DFT results

With r²SCAN ΔSCF on r²SCAN+rVV10 geometries, we obtain for a surface Ta atom (bonded to 5 N, and to O of the adsorbate; 0.6 Å below the adsorbate-free surface's top heavy atom; one of 2 alike) beside intact adsorbed CF3COOH on bare cubic TaN(100), distorted (coverage 0.65 per nm²) (remark: its lab check passed, but had no case like this; the thin slab distorts; the surface is metastable, as it has a lower form; the slab is probably too thin, so it may be 0.4 eV off) a ΔE$_B$(Ta 4f7/2) relative to the substrate line of 0.11 eV, an initial-state component of the Ta 4f7/2 binding energy shift with respect to the substrate line of 0.03 eV and a final-state contribution to the Ta 4f7/2 core-level shift relative to the substrate peak of 0.08 eV.